We ran DFT-HSE06 on FeGeO3 in Pmma (in the CuGeO3 lattice) (remark: doubtful) and found that its calculated Eg is 1.1 eV.